## P on Si's site near the interface of SiO2 on Si(001) (model 3), 3.4 Å from interface 1 on the Si side
HSE06 results
remark: one site in one model; this method missed its lab check
Fermi energy relative to the Si VBM at which charge states +1 and 0 are equally stable: 1.08 eV

## H_i near the interfaces of the Hf₀.₅Zr₀.₅O₂/SiO₂/Si(001) stack, 3.1 Å into the amorphous Hf0.5Zr0.5O2 from interface 2, the first interface of SiO2 with Hf0.5Zr0.5O2, bonded to 1 O at charge +1, bonded to 2 Hf + 1 Zr at charge -1
r2SCAN results
remark: one site in one model; the glass itself may hold the carrier; the same calculation in HSE06 missed its lab check
Fermi energy relative to the Si VBM at which charge states +1 and -1 are equally stable: 0.74 eV

## near-interface Si vacancy bearing 2 H atoms in the Si₂N₂O/Si(001) stack, 3.5 Å from interface 1 on the Si side
HISS results
remark: one site in one model; includes a wider rearrangement of the stack; an unsure charge correction; a broken-symmetry spin state; the same calculation in HSE06 missed its lab check
Fermi energy relative to the Si VBM at which charge states +1 and 0 are equally stable: 1.22 eV

## O_i near the interfaces of the HfO₂/SiO₂/Si(001) stack, 2.7 Å into the amorphous SiO2 from interface 2, the first interface of SiO2 with HfO2, bonded to 2 Si at charge -1, bonded to 2 Si at charge -2
TASK results
remark: one site in one model; its rebonding leaves an atom further out short of a bond; not converged with the cell's size; the same calculation in HSE06 missed its lab check
Fermi energy relative to the Si VBM at which charge states -1 and -2 are equally stable: 0.80 eV

## H_i near the interfaces of the ZrO₂/SiO₂/Si(001) stack, a-ZrO₂, 1.4 Å from interface 3 = 2nd SiO₂/ZrO₂ interface, bonds to 1 O (charge +1) or 2 Zr (charge -1)
HSE06 results
remark: one site in one model; one charge is only metastable; the H stays a proton, with its electrons on the stack's own atoms; this method missed its lab check
Fermi energy relative to the Si VBM at which charge states +1 and 0 are equally stable: 1.36 eV
E_C − E_t (+1/0, Si): -0.23 eV
+1/0 trap level above the valence band edge of amorphous ZrO₂: 4.63 eV
E_c − E(+1/0), amorphous ZrO₂: 0.43 eV
+1/0 trap level above the valence band edge of amorphous SiO₂: 5.21 eV
E_c − E(+1/0), amorphous SiO₂: 2.26 eV

## interstitial H atom near the interface of an Al₂O₃ layer on Si(001), 0.2 Å into the amorphous Al2O3 from interface 1, the upper (001) face of Si against Al2O3, bonded to 1 O at charge +1, bonded to 1 Si at charge -1
TASK results
remark: one site in one model; a metastable level in HSE06; its rebonding leaves an atom further out short of a bond; the same calculation in HSE06 missed its lab check
Fermi energy relative to the Si VBM at which charge states 0 and -1 are equally stable: 0.26 eV

## interstitial Si near the interface of Si4O5N2 on Si(001), 1.2 Å into the Si from interface 1, bonded to 1 N + 1 O + 1 Si at charge +2, bonded to 1 N + 3 Si at charge 0
HSE06 results
remark: one site in one model; a metastable level; this method missed its lab check
Fermi energy relative to the Si VBM at which charge states +2 and +1 are equally stable: 0.43 eV
E_C − E_t (+2/+1, Si): 0.69 eV
+2/+1 trap level above the valence band edge of amorphous Si₄O₅N₂: 2.93 eV
E_c − E(+2/+1), amorphous Si₄O₅N₂: 3.07 eV
Fermi energy relative to the Si VBM at which charge states +1 and 0 are equally stable: 0.30 eV
E_C − E_t (+1/0, Si): 0.82 eV

## V_Si plus added H close to the interface between HfO₂ and Si(001), distance from interface 1 3.1 Å, within Si, upper (001) face adjoining HfO₂
r2SCAN results
remark: one site in one model; a metastable level in HSE06; the passivant doesn't stay bonded at the defect; includes a wider rearrangement of the stack; the defect moves or rebonds away from this site; its depth differs with its charge; the same calculation in HSE06 missed its lab check
Fermi energy relative to the Si VBM at which charge states +1 and 0 are equally stable: 0.30 eV

## V_N–2H complex near the Si₃N₄/Si(001) interface, 2.1 Å from interface 1 on the amorphous Si₃N₄ side
TASK results
remark: one site in one model; one charge is only metastable; includes a wider rearrangement of the stack; the defect moves or rebonds away from this site; the same calculation in HSE06 missed its lab check
Fermi energy relative to the Si VBM at which charge states +3 and -1 are equally stable: -0.21 eV
Fermi energy relative to the Si VBM at which charge states 0 and -1 are equally stable: -0.92 eV